DFT results

Ag segregated to the Σ3 (111)[1-10] symmetric tilt GB in body-centred cubic Mo, substituting for Mo, 5.82 solute atoms per nm² by PBEsol + Landauer transport (remark: the same calculation in r2SCAN missed its lab check on pure metals' clean boundaries; may not be converged) => excess specific resistance relative to the clean boundary 0.541 fΩ m², specific resistance (resistance × area) 1.31 fΩ m², mean electron reflection probability 62.2 %, Landauer conductance per unit area 0.4733 ×10¹⁵ S/m²
interstitial C at the Σ5 (210)[001] symmetric tilt grain boundary in CsCl-type NiAl, 5.45 solute atoms per nm² by r²SCAN + Landauer transport (remark: this method missed its lab check on pure metals' clean boundaries; the solute changed the boundary's structure; may not be converged) => excess specific resistance relative to the clean boundary 0.127 fΩ m², specific resistance (resistance × area) 0.944 fΩ m², mean electron reflection probability 49.0 %, Landauer conductance per unit area 0.5187 ×10¹⁵ S/m²
Cu at the (11-21)[1-100] symmetric tilt grain boundary in hcp Ru, substituting for Ru, 2.39 solute atoms per nm² by LAK + Landauer transport (remark: the same calculation in r2SCAN missed its lab check on pure metals' clean boundaries; may not be converged) => excess specific resistance relative to the clean boundary 0.088 fΩ m², specific resistance (resistance × area) 0.486 fΩ m², mean electron reflection probability 43.3 %, Landauer conductance per unit area 0.8911 ×10¹⁵ S/m²
Ta at the Σ11 (113)[1-10] symmetric tilt grain boundary in fcc Cu, substituting for Cu, 3.14 solute atoms per nm² by LAK + Landauer transport (remark: the same calculation in r2SCAN missed its lab check on pure metals' clean boundaries; may not be converged) => excess specific resistance relative to the clean boundary 0.862 fΩ m², specific resistance (resistance × area) 0.929 fΩ m², mean electron reflection probability 51.2 %, Landauer conductance per unit area 0.5516 ×10¹⁵ S/m²
Ta at the Σ11 [1-10] symmetric tilt grain boundary with (113) boundary plane in fcc Ir, substituting for Ir, 8.16 solute atoms per nm² by r²SCAN + Landauer transport (remark: this method missed its lab check on pure metals' clean boundaries; may not be converged) => excess specific resistance relative to the clean boundary 0.662 fΩ m², specific resistance (resistance × area) 0.946 fΩ m², mean electron reflection probability 65.8 %, Landauer conductance per unit area 0.6955 ×10¹⁵ S/m²
Σ5 (310)[001] symmetric tilt GB in CsCl-type RuAl with Al on Ru sites, 1.18 solute atoms per nm² by r²SCAN + Landauer transport (remark: this method missed its lab check on pure metals' clean boundaries; may not be converged) => excess specific resistance relative to the clean boundary -0.12 fΩ m², specific resistance (resistance × area) 2.28 fΩ m², mean electron reflection probability 74.8 %, Landauer conductance per unit area 0.3289 ×10¹⁵ S/m²
L12 Al₃Sc Σ5 (310)[001] symmetric tilt boundary with Al replacing Sc, 1.89 solute atoms per nm² by PBEsol + Landauer transport (remark: the same calculation in r2SCAN missed its lab check on pure metals' clean boundaries; may not be converged) => excess specific resistance relative to the clean boundary -0.16 fΩ m², specific resistance (resistance × area) 1.60 fΩ m², mean electron reflection probability 48.2 %, Landauer conductance per unit area 0.3011 ×10¹⁵ S/m²